DFT results

Crystal & Space group & Theory & Result \\
\hline
tetragonal NaAgGa2S4 & I-42m, no. 121 & DFT-PBEsol & lowest optical phonon at the zone centre (negative if imaginary) 53.88 cm⁻¹ \\
tetragonal AgCuZnSiTe4 & I-4, no. 82 & DFT-HSE06 & theoretical smallest direct gap 0.946 eV; hole mass (harmonic mean over directions) 0.221 m_e \\
tetragonal ZrTa2N & P4/nmm, no. 129 & DFT-r2SCAN & density of states within about 0.2 eV of the Fermi level 0.616 states/eV per atom \\
rhombohedral ZnHfS3 & R-3c, no. 167 & DFT-r2SCAN & electron effective mass 0.42 m_e \\